| Crystal | Space group | System | Theory | Remark | Result |
|---|---|---|---|---|---|
| CuAl | C2/m, No. 12 | 0.2 at.% excess Al, monoclinic angle β = 125° | PBEsol + transition-state theory with r²SCAN vibrations | the same calculation in r2SCAN missed its lab check on diffusion in compounds; leaves out a mechanism that could be faster; a lower path may exist | Ea(Df.u., ∥ a, 300 °C) for net transport of whole formula units, non-tracer 1.66 eV; log10 Da of whole formula units (Da in cm²/s, net transport along a, not tracer) at 100 °C -23.8; log10 Da of whole formula units (Da in cm²/s, net transport along a, not tracer) at 300 °C -16.9; log10 Da of whole formula units (Da in cm²/s, net transport along a, not tracer) at 400 °C -14.6 |
| CaSi2 (calcium disilicide) | R-3m, No. 166 | ideal stoichiometry | PBEsol + transition-state theory with r²SCAN vibrations | the same calculation in r2SCAN missed its lab check on diffusion in compounds; a lower path may exist | activation energy for net-transport (non-tracer) diffusion of whole formula units along the c axis at 300 °C 5.38 eV; log10[Df.u. (cm² s⁻¹)] for net mass transport, not tracer diffusion, at 100 °C, ∥ c -69.4; log10[Df.u. (cm² s⁻¹)] for net mass transport, not tracer diffusion, at 300 °C, ∥ c -44.0; log10[Df.u. (cm² s⁻¹)] for net mass transport, not tracer diffusion, at 400 °C, ∥ c -37.0 |
| Os2Al3 | I4/mmm, No. 139 | off-stoichiometric, +0.2 at.% Os | RPBE + transition-state theory with r²SCAN vibrations | the same calculation in r2SCAN missed its lab check on diffusion in compounds; a lower path may exist; uses lower magnetic states in which it wasn't relaxed | activation energy for net-transport (non-tracer) diffusion of whole formula units along the c axis at 300 °C 3.76 eV; log10[Df.u. (cm² s⁻¹)] for net mass transport, not tracer diffusion, at 100 °C, ∥ c -52.5; log10[Df.u. (cm² s⁻¹)] for net mass transport, not tracer diffusion, at 300 °C, ∥ c -34.8; log10[Df.u. (cm² s⁻¹)] for net mass transport, not tracer diffusion, at 400 °C, ∥ c -29.9 |
| RhSi (rhodium silicide) | P213, No. 198 | off-stoichiometric, +0.2 at.% Rh | RPBE + transition-state theory with r²SCAN vibrations | the same calculation in r2SCAN missed its lab check on diffusion in compounds; a lower path may exist | activation energy for net-transport (non-tracer) diffusion of whole formula units at 300 °C 0.59 eV; log10 of the mass-transport (not tracer) diffusion coefficient of whole formula units in cm²/s at 100 °C -17.5; log10 of the mass-transport (not tracer) diffusion coefficient of whole formula units in cm²/s at 300 °C -14.4; log10 of the mass-transport (not tracer) diffusion coefficient of whole formula units in cm²/s at 400 °C -13.6 |
| Al2Lu | Fd-3m, No. 227 | off-stoichiometric, +0.2 at.% Lu | r²SCAN + transition-state theory with r²SCAN vibrations | this method missed its lab check on diffusion in compounds; a lower path may exist | activation energy for net-transport (non-tracer) diffusion of whole formula units at 300 °C 2.03 eV; log10 of the mass-transport (not tracer) diffusion coefficient of whole formula units in cm²/s at 100 °C -31.3; log10 of the mass-transport (not tracer) diffusion coefficient of whole formula units in cm²/s at 300 °C -21.7; log10 of the mass-transport (not tracer) diffusion coefficient of whole formula units in cm²/s at 400 °C -19.1; pre-exponential term in the Arrhenius fit of the net-transport diffusivity of entire formula units (not a tracer diffusivity) 0.0001 cm²/s; activation volume for net-transport (non-tracer) diffusion of whole formula units 0.67 atomic volumes |
| RuAl (ruthenium aluminide) | Pm-3m, No. 221 | off-stoichiometric, +0.2 at.% Ru | RPBE + transition-state theory with r²SCAN vibrations | the same calculation in r2SCAN missed its lab check on diffusion in compounds; uses lower magnetic states in which it wasn't relaxed; a lower path may exist | activation energy for net-transport (non-tracer) diffusion of whole formula units at 300 °C 3.84 eV; log10 of the mass-transport (not tracer) diffusion coefficient of whole formula units in cm²/s at 100 °C -56.3; log10 of the mass-transport (not tracer) diffusion coefficient of whole formula units in cm²/s at 300 °C -38.3; log10 of the mass-transport (not tracer) diffusion coefficient of whole formula units in cm²/s at 400 °C -33.2 |
| Al2La | Fd-3m, No. 227 | off-stoichiometric, +0.2 at.% Al | PBEsol + transition-state theory with r²SCAN vibrations | the same calculation in r2SCAN missed its lab check on diffusion in compounds; a lower path may exist | activation energy for net-transport (non-tracer) diffusion of whole formula units at 300 °C 1.73 eV; log10 of the mass-transport (not tracer) diffusion coefficient of whole formula units in cm²/s at 100 °C -30.3; log10 of the mass-transport (not tracer) diffusion coefficient of whole formula units in cm²/s at 300 °C -22.1; log10 of the mass-transport (not tracer) diffusion coefficient of whole formula units in cm²/s at 400 °C -19.8 |
| CaSi (calcium monosilicide) | Cmcm, No. 63 | off-stoichiometric, +0.2 at.% Si | PBEsol + transition-state theory with r²SCAN vibrations | the same calculation in r2SCAN missed its lab check on diffusion in compounds; a lower path may exist | Ea(Df.u., ∥ a, 300 °C) for net transport of whole formula units, non-tracer 1.78 eV; log10 Da of whole formula units (Da in cm²/s, net transport along a, not tracer) at 100 °C -26.8; log10 Da of whole formula units (Da in cm²/s, net transport along a, not tracer) at 300 °C -18.3; log10 Da of whole formula units (Da in cm²/s, net transport along a, not tracer) at 400 °C -16.0 |
| ZrAl | Cmcm, No. 63 | ideal stoichiometry | PBEsol + transition-state theory with r²SCAN vibrations | the same calculation in r2SCAN missed its lab check on diffusion in compounds; a lower path may exist | Ea(Df.u., ∥ a, 300 °C) for net transport of whole formula units, non-tracer 4.40 eV; log10 Da of whole formula units (Da in cm²/s, net transport along a, not tracer) at 100 °C -59.5; log10 Da of whole formula units (Da in cm²/s, net transport along a, not tracer) at 300 °C -38.8; log10 Da of whole formula units (Da in cm²/s, net transport along a, not tracer) at 400 °C -33.0 |
| ZrSi2 (zirconium disilicide) | Cmcm, No. 63 | off-stoichiometric, +0.2 at.% Si | RPBE + transition-state theory with r²SCAN vibrations | the same calculation in r2SCAN missed its lab check on diffusion in compounds; a lower path may exist | activation energy for net-transport (non-tracer) diffusion of whole formula units along the c axis at 300 °C 3.81 eV; log10[Df.u. (cm² s⁻¹)] for net mass transport, not tracer diffusion, at 100 °C, ∥ c -51.8; log10[Df.u. (cm² s⁻¹)] for net mass transport, not tracer diffusion, at 300 °C, ∥ c -33.8; log10[Df.u. (cm² s⁻¹)] for net mass transport, not tracer diffusion, at 400 °C, ∥ c -28.8 |
| Ta2Si (ditantalum silicide) | I4/mcm, No. 140 | off-stoichiometric, +0.2 at.% Si | PBEsol + transition-state theory with r²SCAN vibrations | the same calculation in r2SCAN missed its lab check on diffusion in compounds; a lower path may exist | Ea(Df.u., ⊥ c, 300 °C) for net transport of whole formula units, non-tracer 5.02 eV; log10 of the mass-transport (not tracer) diffusion coefficient of whole formula units in cm²/s at 100 °C in the basal plane -72.2; log10 of the mass-transport (not tracer) diffusion coefficient of whole formula units in cm²/s at 300 °C in the basal plane -48.7; log10 of the mass-transport (not tracer) diffusion coefficient of whole formula units in cm²/s at 400 °C in the basal plane -42.1 |
| IrSi | Pnma | stoichiometric crystal | r²SCAN + transition-state theory with r²SCAN vibrations | this method missed its lab check on diffusion in compounds; the perfect crystal would probably distort at 0 K; a lower path may exist; the crystal distorts easily, so it may depend on the cell; may not be converged with the cell's size | activation energy for net-transport (non-tracer) diffusion of whole formula units along the c axis at 300 °C 4.15 eV; log10[Df.u. (cm² s⁻¹)] for net mass transport, not tracer diffusion, at 100 °C, ∥ c -58.2; log10[Df.u. (cm² s⁻¹)] for net mass transport, not tracer diffusion, at 300 °C, ∥ c -38.6; log10[Df.u. (cm² s⁻¹)] for net mass transport, not tracer diffusion, at 400 °C, ∥ c -33.2; pre-exponential term of the formula-unit diffusion coefficient for net transport in the c direction (not a tracer diffusivity) 0.008 cm²/s; diffusional activation volume, net transport of stoichiometric formula units rather than tracer, c direction 0.62 atomic volumes |
| Re2Al | I4/mmm, No. 139 | off-stoichiometric, +0.2 at.% Re | PBEsol + transition-state theory with r²SCAN vibrations | the same calculation in r2SCAN missed its lab check on diffusion in compounds; a lower path may exist | Ea(Df.u., ⊥ c, 300 °C) for net transport of whole formula units, non-tracer 5.17 eV; log10 of the mass-transport (not tracer) diffusion coefficient of whole formula units in cm²/s at 100 °C in the basal plane -72.1; log10 of the mass-transport (not tracer) diffusion coefficient of whole formula units in cm²/s at 300 °C in the basal plane -47.7; log10 of the mass-transport (not tracer) diffusion coefficient of whole formula units in cm²/s at 400 °C in the basal plane -40.9 |
| Al3Y | P63/mmc | stoichiometric crystal | RPBE + transition-state theory with r²SCAN vibrations | the same calculation in r2SCAN missed its lab check on diffusion in compounds; a lower path may exist | Ea(Df.u., ⊥ c, 300 °C) for net transport of whole formula units, non-tracer 4.89 eV; log10 of the mass-transport (not tracer) diffusion coefficient of whole formula units in cm²/s at 100 °C in the basal plane -63.1; log10 of the mass-transport (not tracer) diffusion coefficient of whole formula units in cm²/s at 300 °C in the basal plane -40.1; log10 of the mass-transport (not tracer) diffusion coefficient of whole formula units in cm²/s at 400 °C in the basal plane -33.7 |
| NiSi (nickel monosilicide) | Pnma, No. 62 | off-stoichiometric, +0.2 at.% Ni | r²SCAN + transition-state theory with r²SCAN vibrations | this method missed its lab check on diffusion in compounds; a lower path may exist | Ea(Df.u., ∥ a, 300 °C) for net transport of whole formula units, non-tracer 2.14 eV; log10 Da of whole formula units (Da in cm²/s, net transport along a, not tracer) at 100 °C -32.6; log10 Da of whole formula units (Da in cm²/s, net transport along a, not tracer) at 300 °C -22.6; log10 Da of whole formula units (Da in cm²/s, net transport along a, not tracer) at 400 °C -19.8; D0,a(formula unit), net transport, not tracer 0.0002 cm²/s; Va of Df.u. parallel to the a-axis (net-transport diffusivity of whole formula units, not tracer) 0.97 atomic volumes |
| Al3Ta | I4/mmm | stoichiometric crystal, D022 structure | r²SCAN + transition-state theory with r²SCAN vibrations | this method missed its lab check on diffusion in compounds; a lower path may exist | activation energy for net-transport (non-tracer) diffusion of whole formula units along the c axis at 300 °C 4.67 eV; log10[Df.u. (cm² s⁻¹)] for net mass transport, not tracer diffusion, at 100 °C, ∥ c -62.5; log10[Df.u. (cm² s⁻¹)] for net mass transport, not tracer diffusion, at 300 °C, ∥ c -40.4; log10[Df.u. (cm² s⁻¹)] for net mass transport, not tracer diffusion, at 400 °C, ∥ c -34.3; pre-exponential term of the formula-unit diffusion coefficient for net transport in the c direction (not a tracer diffusivity) 5 cm²/s; diffusional activation volume, net transport of stoichiometric formula units rather than tracer, c direction 1.62 atomic volumes |
| VSi2 | P6222 | 0.2 at.% excess Si | PBEsol + transition-state theory with r²SCAN vibrations | the same calculation in r2SCAN missed its lab check on diffusion in compounds; leaves out a mechanism that could be faster; a lower path may exist | activation energy for net-transport (non-tracer) diffusion of whole formula units along the c axis at 300 °C 4.48 eV; log10[Df.u. (cm² s⁻¹)] for net mass transport, not tracer diffusion, at 100 °C, ∥ c -63.6; log10[Df.u. (cm² s⁻¹)] for net mass transport, not tracer diffusion, at 300 °C, ∥ c -42.4; log10[Df.u. (cm² s⁻¹)] for net mass transport, not tracer diffusion, at 400 °C, ∥ c -36.5 |
| TiSi (titanium monosilicide) | Pnma, No. 62 | off-stoichiometric, +0.2 at.% Ti | RPBE + transition-state theory with r²SCAN vibrations | the same calculation in r2SCAN missed its lab check on diffusion in compounds; leaves out a mechanism that could be faster; a lower path may exist | Arrhenius activation energy of the b-axis mass-transport diffusion coefficient of complete formula units (not a tracer coefficient) at 300 °C 1.31 eV; common logarithm of the b-axis net-transport diffusivity (not the tracer value) of whole formula units in cm²/s at 100 °C -22.8; common logarithm of the b-axis net-transport diffusivity (not the tracer value) of whole formula units in cm²/s at 300 °C -16.5; common logarithm of the b-axis net-transport diffusivity (not the tracer value) of whole formula units in cm²/s at 400 °C -14.8 |
| Al3V (vanadium trialuminide) | I4/mmm, No. 139 | tI8 (D0_22) structure, exact stoichiometry | PBEsol + transition-state theory with r²SCAN vibrations | the same calculation in r2SCAN missed its lab check on diffusion in compounds; a lower path may exist | activation energy for net-transport (non-tracer) diffusion of whole formula units along the c axis at 300 °C 4.08 eV; log10[Df.u. (cm² s⁻¹)] for net mass transport, not tracer diffusion, at 100 °C, ∥ c -54.0; log10[Df.u. (cm² s⁻¹)] for net mass transport, not tracer diffusion, at 300 °C, ∥ c -34.8; log10[Df.u. (cm² s⁻¹)] for net mass transport, not tracer diffusion, at 400 °C, ∥ c -29.4 |
| Al2Ti | Cmmm, No. 65 | exact stoichiometry, axes chosen so that b > a | r²SCAN + transition-state theory with r²SCAN vibrations | this method missed its lab check on diffusion in compounds; uses lower magnetic states in which it wasn't relaxed; a lower path may exist | activation energy for net-transport (non-tracer) diffusion of whole formula units along the c axis at 300 °C 4.21 eV; log10[Df.u. (cm² s⁻¹)] for net mass transport, not tracer diffusion, at 100 °C, ∥ c -56.5; log10[Df.u. (cm² s⁻¹)] for net mass transport, not tracer diffusion, at 300 °C, ∥ c -36.7; log10[Df.u. (cm² s⁻¹)] for net mass transport, not tracer diffusion, at 400 °C, ∥ c -31.2; pre-exponential term of the formula-unit diffusion coefficient for net transport in the c direction (not a tracer diffusivity) 2 cm²/s; diffusional activation volume, net transport of stoichiometric formula units rather than tracer, c direction 1.06 atomic volumes |
| Ni2Si | Pnma | 0.2 at.% excess Ni | RPBE + transition-state theory with r²SCAN vibrations | the same calculation in r2SCAN missed its lab check on diffusion in compounds; a lower path may exist | Arrhenius activation energy of the b-axis mass-transport diffusion coefficient of complete formula units (not a tracer coefficient) at 300 °C 1.82 eV; common logarithm of the b-axis net-transport diffusivity (not the tracer value) of whole formula units in cm²/s at 100 °C -26.9; common logarithm of the b-axis net-transport diffusivity (not the tracer value) of whole formula units in cm²/s at 300 °C -18.1; common logarithm of the b-axis net-transport diffusivity (not the tracer value) of whole formula units in cm²/s at 400 °C -15.8 |
| Al5W | P6322 | 0.2 at.% excess Al | r²SCAN + transition-state theory with r²SCAN vibrations | this method missed its lab check on diffusion in compounds; a lower path may exist | Ea(Df.u., ⊥ c, 300 °C) for net transport of whole formula units, non-tracer 5.17 eV; log10 of the mass-transport (not tracer) diffusion coefficient of whole formula units in cm²/s at 100 °C in the basal plane -71.2; log10 of the mass-transport (not tracer) diffusion coefficient of whole formula units in cm²/s at 300 °C in the basal plane -46.8; log10 of the mass-transport (not tracer) diffusion coefficient of whole formula units in cm²/s at 400 °C in the basal plane -40.1; pre-exponential factor of the net-transport (non-tracer) diffusion coefficient of whole formula units in the basal plane 0.04 cm²/s; ΔV* of the net-transport diffusivity of whole formula units (not tracer), in the basal plane 1.07 atomic volumes |
| Al3Zr (zirconium trialuminide) | I4/mmm, No. 139 | off-stoichiometric, +0.2 at.% Zr, Strukturbericht D0_23 | RPBE + transition-state theory with r²SCAN vibrations | the same calculation in r2SCAN missed its lab check on diffusion in compounds; a lower path may exist | Ea(Df.u., ⊥ c, 300 °C) for net transport of whole formula units, non-tracer 2.10 eV; log10 of the mass-transport (not tracer) diffusion coefficient of whole formula units in cm²/s at 100 °C in the basal plane -32.4; log10 of the mass-transport (not tracer) diffusion coefficient of whole formula units in cm²/s at 300 °C in the basal plane -22.5; log10 of the mass-transport (not tracer) diffusion coefficient of whole formula units in cm²/s at 400 °C in the basal plane -19.8 |
| TiSi2 (titanium disilicide) | Cmcm, No. 63 | ideal stoichiometry | RPBE + transition-state theory with r²SCAN vibrations | the same calculation in r2SCAN missed its lab check on diffusion in compounds; leaves out a mechanism that could be faster; a lower path may exist | Ea(Df.u., ∥ a, 300 °C) for net transport of whole formula units, non-tracer 3.79 eV; log10 Da of whole formula units (Da in cm²/s, net transport along a, not tracer) at 100 °C -50.1; log10 Da of whole formula units (Da in cm²/s, net transport along a, not tracer) at 300 °C -32.2; log10 Da of whole formula units (Da in cm²/s, net transport along a, not tracer) at 400 °C -27.3 |